Simulation summary

crystal	space group	theory	magnitude of the valence-band spin splitting [meV]	α (VB spin splitting) [eV Å]	spin splitting of the conduction band [meV]	conduction band spin splitting parameter αc [eV Å]
ScGaAl2S6	C2/c, monoclinic	r2SCAN with spin–orbit coupling	0.00	0.00	0.00	0.00